{"formula": "ZrGe2O6", "sg": "Cm", "xc": "PBEsol", "remark": "doubtful", "mean electron effective mass [m_e]": 0.84}
{"formula": "orthorhombic Cu2MgSiS2Se2", "sg": "Fmm2, orthorhombic", "xc": "TASK", "mean electron effective mass [m_e]": 0.35}
{"formula": "MgCdZn2Se4", "sg": "P-42m", "xc": "PBEsol", "mean electron effective mass [m_e]": 0.11}
{"formula": "K4Na2AsP", "sg": "P-6m2", "xc": "r2SCAN+rVV10", "mean electron effective mass [m_e]": 0.16}
{"formula": "monoclinic ZnBeCd2S2Se2", "sg": "Pm, monoclinic", "xc": "HLE16", "mean electron effective mass [m_e]": 0.25}
{"formula": "monoclinic CdZnBe2Se4", "sg": "Pc, monoclinic", "xc": "r2SCAN", "mean electron effective mass [m_e]": 0.20}
{"formula": "monoclinic Zn2MgSeTeS", "sg": "Cm, monoclinic", "xc": "OFR2", "mean electron effective mass [m_e]": 0.15}
{"formula": "tetragonal AgYSr2F8", "sg": "I4/mmm, tetragonal", "xc": "r2SCAN", "mean electron effective mass [m_e]": 0.61}
{"formula": "rhombohedral BAlPSb", "sg": "R3m, rhombohedral", "xc": "MN15-L", "mean electron effective mass [m_e]": 0.32}
{"formula": "monoclinic BiP3S6", "sg": "P2_1/m, monoclinic", "xc": "rVV10", "mean electron effective mass [m_e]": 0.40}
{"formula": "orthorhombic VGaO4", "sg": "Cmcm, orthorhombic", "xc": "r2SCAN", "remark": "doubtful", "mean electron effective mass [m_e]": 3.37}
{"formula": "trigonal GaKPH", "sg": "P3m1, trigonal", "xc": "PBEsol", "mean electron effective mass [m_e]": 0.15}